Calculated properties

* aqueous reaction Ti(OSiH3)2(OH)-OSiH3 + H3PO4 (Ti–O cleavage, Ti silicate cluster model), 3 additional explicit waters, etchant concentration 1 mol/L, via initial coordination of the entering group to the metal: LC-ωPBE-D3(BJ)/SMD//B3LYP-D4 (remark: this method missed its lab check; no saddle was found, so a constrained structure stands in for it; includes the metal's uptake of water; the metal may hold too few waters; forms with a further bridge, which can be much lower, were left out) ΔG(separated reactants → Ti-O cleavage TS3) at 25 °C 17.7 kJ mol⁻¹
* rupture of the B-O bond in the BSG cluster model B(OH)F-OSi(OH)3 by HF with H3PO4 (aq), with 3 extra water molecules treated explicitly, 1 mol L⁻¹ preassembled etchant, via an associative pathway: ωB97M-V/C-PCM//B3LYP-D4 (remark: this method missed its lab check; no saddle was found, so a constrained structure stands in for it) Gibbs free energy of the third transition state (B–O cleavage with 2 H transfers) relative to the separated reactants at 25 °C 31.1 kJ mol⁻¹
* aqueous cleavage of the Si-N bond of Si(SiH3)2(NH2)-NHSiH3 (a cluster model of silicon-rich nitride) by F⁻, 3 additional explicit H₂O, etchant at 1 mol L⁻¹, associative reaction path: ωB97M-V/C-PCM//B3LYP-D4 (remark: this method missed its lab check; no saddle was found, so a constrained structure stands in for it) ΔG(separated reactants → Si-N cleavage TS3) at 25 °C 81.3 kJ mol⁻¹
* cleavage of the Si–Si bond in the Si cluster model SiF3-SiH(SiH3)2 by HF in water, 3 additional explicit H₂O, etchant at 1 mol L⁻¹, associative reaction path: LC-ωPBE-D3(BJ)/SMD//B3LYP-D4 (remark: this method missed its lab check; no saddle was found, so a constrained structure stands in for it) ΔG‡(TS3) relative to separated reactants (Si–O formation + 2 H transfers, 25 °C) 105.5 kJ mol⁻¹
* aqueous cleavage of the Si-O bond of Si(OH)3-OB(OH)3⁻ (a cluster model of borosilicate glass) by HF2⁻ with NH4⁺, with 3 extra water molecules treated explicitly, 1 mol L⁻¹ preassembled etchant, via an associative pathway: r²SCAN-D4/SMD//B3LYP-D4 (remark: this method missed its lab check; in ωB97M-V/SMD it lies below a neighboring minimum, so is no barrier from that side) ΔG(separated reactants → Si-O cleavage TS3) at 25 °C 6.5 kJ mol⁻¹
* the aqueous cleavage of the Si-N bond of Si(CH3)(OH)2-NHSiH3 (a cluster model of SiCN) by HF2⁻ with NH4⁺, 3 further explicit waters, etchant at 1 mol/L, its parts already together, associative path: ωB97M-V/C-PCM//B3LYP-D4 (remark: this method missed its lab check; in ωB97M-V/SMD it lies below a neighboring minimum, so is no barrier from that side) ΔG(separated reactants → Si-N cleavage TS3) at 25 °C 13.8 kJ mol⁻¹
* the aqueous cleavage of the Si-N bond of Si(NH2)(OH)2-N(SiH3)2 (a cluster model of silicon nitride) by HF, 3 further explicit waters, etchant at 1 mol/L, associative path: PBE0-D3(BJ)/SMD//B3LYP-D4 (remark: this method missed its lab check; in ωB97M-V/SMD it lies below a neighboring minimum, so is no barrier from that side) Gibbs energy ΔG of transition state 3 (hydrogen transfer step) with respect to infinitely separated reactants at 25 °C 35.8 kJ mol⁻¹
* the aqueous cleavage of the Si-N bond of Si(NH2)2(OH)-NHSiH3 (a cluster model of silicon nitride) by acid hydrolysis with H3O⁺, 2 further explicit waters, etchant at 1 mol/L, associative path: r²SCAN-D4/SMD//B3LYP-D4 (remark: this method missed its lab check; in ωB97M-V/SMD it lies below a neighboring minimum, so is no barrier from that side) G(TS3, Si-O forming) − G(separated reactants) at 25 °C -43.7 kJ mol⁻¹
* rupture of the Hf–N bond of Hf(OH)3-NHHf(OH)3 (a molecular model of the oxidised surface of hafnium nitride) by the HF2⁻ anion in water, 3 additional explicit waters, etchant concentration 1 mol/L, via initial coordination of the entering group to the metal: ωB97M-V/C-PCM//B3LYP-D4 (remark: this method missed its lab check; no saddle was found, so a constrained structure stands in for it; includes the metal's uptake of water; the metal may hold too few waters; forms with a further bridge, which can be much lower, were left out) ΔG(separated reactants → Hf-N cleavage TS3) at 25 °C -231.5 kJ mol⁻¹
* the aqueous oxidation of the Ge-Si bond of Ge(OH)3-SiH3 (a cluster model of SiGe) by HO2⁻, 3 further explicit waters, etchant at 1 mol/L, multistep oxidation: r²SCAN-D4/SMD//B3LYP-D4 (remark: this method missed its lab check) free-energy level of the third transition state relative to the separated reactants, Ge-O bond making with O-O scission, 25 °C -20.9 kJ mol⁻¹
* aqueous OH⁻ etching of the Si–Si bond in SiF3-SiH2PH2, a cluster model of P-doped Si, 3 additional explicit H₂O, etchant at 1 mol L⁻¹, associative reaction path: r²SCAN-D4/SMD//B3LYP-D4 (remark: this method missed its lab check; in ωB97M-V/SMD it lies below a neighboring minimum, so is no barrier from that side) ΔG(separated reactants → TS3) at 25 °C with 2 H transfers in TS3 -23.6 kJ mol⁻¹
* aqueous etching reaction in which HF acts with H3PO4 to split the Si–N bond of Si(NH2)3-NHSiH3 (a model cluster for Si3N4), with 3 extra water molecules treated explicitly, 1 mol L⁻¹ preassembled etchant, via an associative pathway: LC-ωPBE-D3(BJ)/SMD//B3LYP-D4 (remark: this method missed its lab check) Gibbs free energy change from the separate reactants to transition state 3 (forming the Si–O bond and transferring H) at 25 °C -50.5 kJ mol⁻¹, relative Gibbs energy of intermediate 3 (adduct, 25 °C, separated reactants = 0) -134.6 kJ mol⁻¹, ΔG‡ of TS4 (H transfer) measured from the separated reactants at 25 °C -124.0 kJ mol⁻¹
* Si–O bond cleavage in SiF3-OSiH3 (a cluster model of SiO2) by HF in aqueous solution, 6 additional explicit H₂O, etchant at 1 mol L⁻¹, associative reaction path: r²SCAN-D4/SMD//B3LYP-D4 (remark: this method missed its lab check; in ωB97M-V/SMD it lies below a neighboring minimum, so is no barrier from that side) Gibbs energy ΔG of transition state 3 (hydrogen transfer step) with respect to infinitely separated reactants at 25 °C -15.0 kJ mol⁻¹
* Si–O bond scission in Si(OSiH3)F2-OSiH3, a molecular model of SiO2, via acidic hydrolysis with H3O⁺ in water, 2 additional explicit H₂O, etchant at 1 mol L⁻¹, associative reaction path: ωB97M-V/SMD//B3LYP-D4 (remark: this method missed its lab check; probably too high, as the hydronium must stay beside the bond) Gibbs free energy change from the isolated reactants to the third transition state (coupled Si-O cleavage and H transfer) at 25 °C 83.7 kJ mol⁻¹, Gibbs free energy of the product complex relative to the separated reactants at 25 °C 50.7 kJ mol⁻¹
* HF/HCl-induced Si–N scission in Si(CH3)2(NH2)-NHSiH3 (a cluster mimicking SiCN) in aqueous medium, with 3 extra water molecules treated explicitly, 1 mol L⁻¹ preassembled etchant, via an associative pathway: ωB97M-V/C-PCM//B3LYP-D4 (remark: this method missed its lab check; the vibrations don't confirm a saddle) ΔG(separated reactants → Si-N cleavage TS3) at 25 °C -67.1 kJ mol⁻¹
* Si-N bond-breaking reaction in wet etching of silicon nitride (modeled as a Si(NHSiH3)(OH)2-NHSiH3 cluster) by aqueous OH⁻ with N(CH3)4⁺, with 3 extra water molecules treated explicitly, 1 mol L⁻¹ preassembled etchant, via an associative pathway: r²SCAN-D4/SMD//B3LYP-D4 (remark: this method missed its lab check; in ωB97M-V/SMD it lies below a neighboring minimum, so is no barrier from that side) Gibbs free energy change from the isolated reactants to the third transition state (coupled Si-N cleavage and H transfer) at 25 °C 25.9 kJ mol⁻¹
* Ga–As bond cleavage in Ga(OH)2(H2O)-AsH2 (a cluster model of GaAs) by HF in aqueous solution, 6 additional explicit waters, etchant concentration 1 mol/L, via initial coordination of the entering group to the metal: LC-ωPBE-D3(BJ)/SMD//B3LYP-D4 (remark: this method missed its lab check; in ωB97M-V/SMD it lies below a neighboring minimum, so is no barrier from that side; includes the metal's uptake of water; the metal may hold too few waters) ΔG(separated reactants → Ga-As cleavage TS3) at 25 °C 0.2 kJ mol⁻¹
* hydrolysis of the B-O bond in B(OH)2-OSi(OH)3 (a borosilicate glass cluster model) by water in aqueous solution, associative mechanism, in pure water, 2 extra water molecules treated explicitly: PBE0-D3(BJ)/SMD//B3LYP-D4 (remark: this method missed its lab check; in ωB97M-V/SMD it lies below a neighboring minimum, so is no barrier from that side) Gibbs energy ΔG of transition state 3 (hydrogen transfer step) with respect to infinitely separated reactants at 25 °C 55.9 kJ mol⁻¹, relative Gibbs free energy of transition state 4 at 25 °C (B–O bond cleavage and H transfer, separated reactants = 0) 56.4 kJ mol⁻¹
* water-induced Si–O bond scission of Si(OH)2F-OH in aqueous medium, associative mechanism, in pure water, 3 extra water molecules treated explicitly: LC-ωPBE-D3(BJ)/SMD//B3LYP-D4 (remark: this method missed its lab check; in ωB97M-V/SMD it lies below a neighboring minimum, so is no barrier from that side) Gibbs energy ΔG of transition state 3 (hydrogen transfer step) with respect to infinitely separated reactants at 25 °C 40.4 kJ mol⁻¹
* Sn-O scission by HO2⁻(aq) (no O-O scission in the anion, SnO2 modeled as the cluster Sn(OH)3-OSn(OH)3), 3 additional explicit waters, etchant concentration 1 mol/L, via initial coordination of the entering group to the metal: ωB97M-V/C-PCM//B3LYP-D4 (remark: this method missed its lab check; no saddle was found, so a constrained structure stands in for it; includes the metal's uptake of water; the metal may hold too few waters; forms with a further bridge, which can be much lower, were left out) ΔG(separated reactants → Sn-O cleavage TS3) at 25 °C -124.2 kJ mol⁻¹
* SiF3-CH2SiH3 Si-C bond oxidation by aqueous H2O2 with F⁻, cluster model of SiC or SiCO, stepwise oxidation mechanism, with 3 additional explicit waters, etchant as a preformed complex at 1 M: ωB97M-V/C-PCM//B3LYP-D4 (remark: this method missed its lab check; probably too high, as this functional overestimates saddles with a long O-O bond) Gibbs energy of the third transition state relative to the separated reactants (C-O forms, Si-C breaks and O-O breaks, 25 °C) 94.0 kJ/mol
* aqueous cleavage of the Si-Ge bond of Si(OH)-Ge at a corner of a ten-atom cage cut from silicon and capped with H, as on a (111) face, with Si elsewhere (a cluster model of SiGe) by HF, 3 additional explicit H₂O, etchant at 1 mol L⁻¹, associative reaction path: PBE0-D3(BJ)/SMD//B3LYP-D4 (remark: this method missed its lab check; in ωB97M-V/SMD it lies below a neighboring minimum, so is no barrier from that side) Gibbs energy ΔG of transition state 3 (hydrogen transfer step) with respect to infinitely separated reactants at 25 °C 58.5 kJ mol⁻¹
* the aqueous cleavage of the Si-Si bond of Si(SiH3)(OH)2-SiH3 (a cluster model of silicon) by HF2⁻, 2 further explicit waters, etchant at 1 mol/L, associative path: LC-ωPBE-D3(BJ)/SMD//B3LYP-D4 (remark: this method missed its lab check; in ωB97M-V/SMD it lies below a neighboring minimum, so is no barrier from that side) ΔG(separated reactants → TS3) at 25 °C with 3 H transfers in TS3 50.6 kJ mol⁻¹
* cleavage of the Si–O bond by aqueous F⁻ in the SiF3-OSi(OH)3 cluster model of SiO2, 6 additional explicit H₂O, etchant at 1 mol L⁻¹, associative reaction path: ωB97M-V/SMD//B3LYP-D4 (remark: this method missed its lab check; in ωB97M-V/SMD it lies below a neighboring minimum, so is no barrier from that side) Gibbs energy ΔG of transition state 3 (hydrogen transfer step) with respect to infinitely separated reactants at 25 °C -32.3 kJ mol⁻¹, ΔG‡ of TS4 (H transfer) measured from the separated reactants at 25 °C -28.5 kJ mol⁻¹
* F⁻-induced scission of the Hf–O bond of HfF3-OSi(OH)3 (a model cluster for Hf silicate) in water, 3 additional explicit waters, etchant concentration 1 mol/L, via initial coordination of the entering group to the metal: ωB97M-V/SMD//B3LYP-D4 (remark: this method missed its lab check; includes the metal's uptake of water; the metal may hold too few waters; forms with a further bridge, which can be much lower, were left out) ΔG(separated reactants → Hf-O cleavage TS3) at 25 °C -70.8 kJ mol⁻¹
* the aqueous cleavage of the Si-O bond of Si(OH)F2-OH by HF, 3 further explicit waters, etchant at 1 mol/L, associative path: DLPNO-CCSD(T)/CBS//B3LYP-D4 plus ωB97M-V/SMD solvation (remark: this method missed its lab check; the vibrations don't confirm a saddle) ΔG(separated reactants → Si-O cleavage TS3) at 25 °C 19.9 kJ mol⁻¹
* rupture of the Si–Si bond in SiH(SiH3)F-SiH3 (a cluster representing silicon) by hydrolysis in aqueous medium with H3PO4 as promoter, 3 additional explicit H₂O, etchant at 1 mol L⁻¹, associative reaction path: PBE0-D3(BJ)/SMD//B3LYP-D4 (remark: this method missed its lab check; in ωB97M-V/SMD it lies below a neighboring minimum, so is no barrier from that side) ΔG(separated reactants → TS3) at 25 °C with 3 H transfers in TS3 93.9 kJ mol⁻¹
* aqueous-phase Si–N bond breaking by H3PO4 in silicon nitride modeled by the SiF3-NHSiH3 cluster, 2 additional explicit H₂O, etchant at 1 mol L⁻¹, associative reaction path: PBE0-D3(BJ)/SMD//B3LYP-D4 (remark: this method missed its lab check; no saddle was found, so a constrained structure stands in for it) ΔG(separated reactants → Si-N cleavage TS3) at 25 °C 16.1 kJ mol⁻¹
* aqueous cleavage of the Si-H bond of Si-H at a corner of a ten-atom cage cut from silicon and capped with H, as on a (111) face (a cluster model of silicon) by OH⁻ with N(CH3)4⁺, with 3 extra water molecules treated explicitly, 1 mol L⁻¹ preassembled etchant, via an associative pathway: ωB97M-V/SMD//B3LYP-D4 (remark: this method missed its lab check; in ωB97M-V/SMD it lies below a neighboring minimum, so is no barrier from that side) Gibbs energy ΔG of transition state 3 (hydrogen transfer step) with respect to infinitely separated reactants at 25 °C 51.3 kJ mol⁻¹
* aqueous cleavage of the Si-O bond of Si(OH)3-OAs(OH)2 (a cluster model of arsenic-doped oxide) by HF2⁻ with NH4⁺, with 3 extra water molecules treated explicitly, 1 mol L⁻¹ preassembled etchant, via an associative pathway: ωB97M-V/SMD//B3LYP-D4 (remark: this method missed its lab check; in ωB97M-V/SMD it lies below a neighboring minimum, so is no barrier from that side) ΔG(separated reactants → Si-O cleavage TS3) at 25 °C 27.1 kJ mol⁻¹
* the aqueous cleavage of the Si-O bond of Si(CH3)2(OH)-OSiH3 (a cluster model of a low-k organosilicate) by HF with HCl, 3 further explicit waters, etchant at 1 mol/L, its parts already together, associative path: PBE0-D3(BJ)/SMD//B3LYP-D4 (remark: this method missed its lab check; in ωB97M-V/SMD it lies below a neighboring minimum, so is no barrier from that side) Gibbs free energy change from the isolated reactants to the third transition state (coupled Si-O cleavage and H transfer) at 25 °C 59.3 kJ mol⁻¹